First-principles data

* 3C-SiC (F-43m), Be on Si's site, charge -1, 1 unpaired electron, no free-carrier scattering, 1e20 defects/cm³: r2SCAN + T-matrix and Boltzmann transport (remark: this method missed its lab check on dopants that give free carriers; leaves out scattering by the defect's spin or reorientation) average defect scattering rate of 2 THz phonons from mass contrast alone 0.029 ns⁻¹, average defect scattering rate of 3 THz phonons from mass contrast alone 0.15 ns⁻¹, average defect scattering rate of 4 THz phonons from mass contrast alone 0.48 ns⁻¹, average defect scattering rate of 6 THz phonons from mass contrast alone 2.5 ns⁻¹, average defect scattering rate of 8 THz phonons from mass contrast alone 9.3 ns⁻¹, average defect scattering rate of 12 THz phonons from mass contrast alone 67 ns⁻¹